{"formula": "LaNiBi", "sg": "P63/mmc", "case": "P atom occupying a Bi lattice site, 1 in 12", "xc": "r2SCAN+rVV10", "density of electronic states g(E) within roughly 0.4 eV on either side of the Fermi level [states/eV per atom]": 0.479}
{"formula": "MgOsO4", "sg": "P2/c", "xc": "DFT (PBEsol)", "density of electronic states g(E) within roughly 0.4 eV on either side of the Fermi level [states/eV per atom]": 0.562}
{"formula": "CoAuSn2", "sg": "P-3m1", "case": "Ni atom occupying a Co lattice site, 1 in 9", "xc": "DFT (PBEsol)", "density of electronic states g(E) within roughly 0.4 eV on either side of the Fermi level [states/eV per atom]": 0.577}
{"formula": "Ba5Al5Si", "sg": "P-6m2", "case": "Sr atom occupying a Ba lattice site (5-fold site), 1 in 15", "xc": "DFT (PBEsol)", "density of electronic states g(E) within roughly 0.4 eV on either side of the Fermi level [states/eV per atom]": 0.500}
{"formula": "Ta3V4Sn", "sg": "P4/mmm", "case": "neutral Ta vacancy (site 3 of 3), 32-atom cell", "xc": "r2SCAN+D3(BJ)+SOC", "density of electronic states g(E) within roughly 0.4 eV on either side of the Fermi level [states/eV per atom]": 1.092}
{"formula": "AgCu6", "sg": "R-3", "case": "In atom occupying an Ag lattice site, 1 in 4", "xc": "DFT (PBEsol)", "density of electronic states g(E) within roughly 0.4 eV on either side of the Fermi level [states/eV per atom]": 0.294}
{"formula": "A15 Nb3Ga", "xc": "DFT-LDA", "density of electronic states g(E) within roughly 0.4 eV on either side of the Fermi level [states/eV per atom]": 1.303}
{"formula": "YScAgIn", "sg": "F-43m", "xc": "HSE06 hybrid DFT", "density of electronic states g(E) within roughly 0.4 eV on either side of the Fermi level [states/eV per atom]": 0.528}
{"formula": "MgZr2Mo", "sg": "P4/mmm", "case": "neutral H interstitial, 32-atom cell", "xc": "vdW-DF2", "density of electronic states g(E) within roughly 0.4 eV on either side of the Fermi level [states/eV per atom]": 0.899}
{"formula": "Cu3Au-type MnNi3", "case": "Ge atom occupying a Ni lattice site, 1 in 24", "xc": "DFT-LDA", "density of electronic states g(E) within roughly 0.4 eV on either side of the Fermi level [states/eV per atom]": 1.153, "spin polarisation near the Fermi level [%]": 25.64, "maximum atom-resolved spin moment [Bohr magnetons]": 3.019}
{"formula": "SrAu3Ag2", "sg": "P6/mmm", "case": "neutral Ag on the Au site, 36-atom cell", "xc": "HSE06 hybrid DFT", "density of electronic states g(E) within roughly 0.4 eV on either side of the Fermi level [states/eV per atom]": 0.338}
{"formula": "In4N2AsSb", "sg": "Pmm2", "case": "Te substituting for As, 1 in 4", "xc": "HSE06 hybrid DFT", "density of electronic states g(E) within roughly 0.4 eV on either side of the Fermi level [states/eV per atom]": 0.176}
{"formula": "HfNbCoSi2", "sg": "C2/m", "case": "Ga substituting for Si (next to 3 Co, 4 Hf, 1 Nb and 1 Si), 1 in 12", "xc": "HSE12s", "density of electronic states g(E) within roughly 0.4 eV on either side of the Fermi level [states/eV per atom]": 0.370}
{"formula": "LaCoC2", "sg": "Amm2", "xc": "MGGAC", "density of electronic states g(E) within roughly 0.4 eV on either side of the Fermi level [states/eV per atom]": 0.393}
{"formula": "Hf8C3N3S2", "sg": "P-3m1", "xc": "r2SCAN meta-GGA", "density of electronic states g(E) within roughly 0.4 eV on either side of the Fermi level [states/eV per atom]": 0.275}
{"formula": "CrRu2Zn", "sg": "P4/mmm", "xc": "r2SCAN meta-GGA", "density of electronic states g(E) within roughly 0.4 eV on either side of the Fermi level [states/eV per atom]": 0.784, "modulus of rigidity (Hill average) [GPa]": 82.28, "Hill Young's modulus E_H [GPa]": 221.7, "elastic stiffness constant C11 [GPa]": 301.2, "elastic stiffness constant C12 [GPa]": 230.8, "elastic stiffness constant C13 [GPa]": 205.6}
{"formula": "Pt2Se3", "sg": "C2/m", "xc": "r2SCAN-L", "density of electronic states g(E) within roughly 0.4 eV on either side of the Fermi level [states/eV per atom]": 0.287}
{"formula": "Rh2Zn4GeSi", "sg": "P-6m2", "case": "Au atom occupying a Rh lattice site (next to 3 Ge and 8 Zn), 1 in 8", "xc": "BLYP", "density of electronic states g(E) within roughly 0.4 eV on either side of the Fermi level [states/eV per atom]": 0.192}
{"formula": "Ta3NbMo4", "sg": "P4/mmm", "case": "V substituting for Nb, 1 in 4", "xc": "HSE06 hybrid DFT", "density of electronic states g(E) within roughly 0.4 eV on either side of the Fermi level [states/eV per atom]": 0.624}
{"formula": "TiMo3Si2C6", "sg": "P3m1", "case": "B atom occupying a C lattice site (site 5 of 6), 1 in 24", "xc": "DFT (PBEsol)", "remark": "doubtful: the cell isn't fully relaxed", "density of electronic states g(E) within roughly 0.4 eV on either side of the Fermi level [states/eV per atom]": 0.412}
{"formula": "RuPt4Cu2Al", "sg": "P4/mmm", "case": "neutral Cu vacancy (next to 8 Pt and 4 Ru), 32-atom cell", "xc": "DFT (PBEsol)", "density of electronic states g(E) within roughly 0.4 eV on either side of the Fermi level [states/eV per atom]": 0.941}
{"formula": "TiTa5Al2C4", "sg": "P-3m1", "case": "Zr atom occupying a Ta lattice site (site 2 of 3), 1 in 20", "xc": "r2SCAN meta-GGA", "density of electronic states g(E) within roughly 0.4 eV on either side of the Fermi level [states/eV per atom]": 0.262}
{"formula": "Ba2CuO3", "sg": "Immm", "case": "Bi atom occupying a Cu lattice site, 1 in 5", "xc": "r2SCAN meta-GGA", "remark": "doubtful: the average over energy may be far from the value at the Fermi level itself, and can even change the other way", "density of electronic states g(E) within roughly 0.4 eV on either side of the Fermi level [states/eV per atom]": 0.143}
{"formula": "Zr5Sb3S", "sg": "P63/mcm", "xc": "HSE06 hybrid DFT", "density of electronic states g(E) within roughly 0.4 eV on either side of the Fermi level [states/eV per atom]": 0.436}
{"formula": "Mg5PdZn2", "sg": "Fmmm", "case": "Co substituting for Pd, 1 in 8", "xc": "DFT (PBEsol)", "density of electronic states g(E) within roughly 0.4 eV on either side of the Fermi level [states/eV per atom]": 0.367, "spin polarisation near the Fermi level [%]": -6.51}
{"formula": "Mg3ZrCu8", "sg": "P3m1", "case": "Zn atom occupying a Cu lattice site (site 1 of 4), 1 in 24", "xc": "HSE06 hybrid DFT", "density of electronic states g(E) within roughly 0.4 eV on either side of the Fermi level [states/eV per atom]": 0.350}
{"formula": "La4Pt3Au", "sg": "Pmm2", "case": "neutral Au on the La site (next to 7 Pt), 32-atom cell", "xc": "r2SCAN+SOC", "density of electronic states g(E) within roughly 0.4 eV on either side of the Fermi level [states/eV per atom]": 0.676}
{"formula": "La3Pd2Si2N3", "sg": "I4/mmm", "case": "Al atom occupying a Si lattice site, 1 in 10", "xc": "r2SCAN+SOC", "density of electronic states g(E) within roughly 0.4 eV on either side of the Fermi level [states/eV per atom]": 0.319}
{"formula": "V2Ni13", "sg": "P-1", "case": "neutral Ni vacancy (site 4 of 7), 30-atom cell", "xc": "DFT (PBEsol)", "density of electronic states g(E) within roughly 0.4 eV on either side of the Fermi level [states/eV per atom]": 1.292}
{"formula": "Cd2Cu3Si", "sg": "P63/mmc", "xc": "TM", "remark": "doubtful", "density of electronic states g(E) within roughly 0.4 eV on either side of the Fermi level [states/eV per atom]": 0.224}
{"formula": "In5GaN5Sb", "sg": "P3m1", "case": "neutral N vacancy (site 4 of 5), 36-atom cell", "xc": "mBEEF", "density of electronic states g(E) within roughly 0.4 eV on either side of the Fermi level [states/eV per atom]": 0.147}
{"formula": "Mg5Zn", "sg": "Pmmm", "xc": "optB88-vdW", "density of electronic states g(E) within roughly 0.4 eV on either side of the Fermi level [states/eV per atom]": 0.396}